Computed values

formula & space group & system & method & result \\
\hline
CdVBiO₆ & No. 2 & on the lattice of CdTaVO6 & GGA-PBEsol & average nearest-neighbour interatomic distance 1.872 Å; avg. NN distance at the Bi site (6 neighbors) 2.106 Å \\
YSc₂InN₄ & No. 119 & +1.6% uniaxial strain along [110], other dimensions held & GGA-PBEsol & average nearest-neighbour interatomic distance 2.246 Å; smallest first-neighbour distance of yttrium 2.335 Å; maximum first-shell bond length around yttrium 2.390 Å \\
C54-TiSi₂ & - & +2.4% uniaxial strain along [100], other dimensions held & DFT-LDA & average nearest-neighbour interatomic distance 2.523 Å; smallest first-neighbour distance of silicon 2.519 Å; maximum first-shell bond length around silicon 2.793 Å \\
Ta₄WN₅ & No. 187 & +2% uniaxial strain along [0001], other dimensions held & r2SCAN meta-GGA & average nearest-neighbour interatomic distance 2.233 Å; smallest first-neighbour distance of nitrogen 2.217 Å; maximum first-shell bond length around nitrogen 2.252 Å \\
LiRuIn₂ & No. 225 & +4.5% biaxial strain in the (110) plane, other dimensions held & GGA-PBEsol & average nearest-neighbour interatomic distance 2.823 Å; smallest first-neighbour distance of lithium 2.822 Å; maximum first-shell bond length around lithium 2.911 Å \\
MnFe₃ & No. 123 & +3% biaxial strain in the (100) plane, other dimensions held & GGA-PBEsol & average nearest-neighbour interatomic distance 2.452 Å; smallest first-neighbour distance of manganese 2.447 Å; maximum first-shell bond length around manganese 2.447 Å \\
SnO₂ & No. 186 & +4.5% biaxial strain in the (0001) plane, other dimensions held & PBE+D3(BJ) & average nearest-neighbour interatomic distance 2.165 Å; smallest first-neighbour distance of tin 2.162 Å; maximum first-shell bond length around tin 2.170 Å \\
TaSe2 & - & sheet, on the lattice of VSe2 & GGA-PBE & average nearest-neighbour interatomic distance 2.590 Å; distance between the outermost atomic planes 3.452 Å; avg. NN distance at the Ta site (6 neighbors) 2.590 Å \\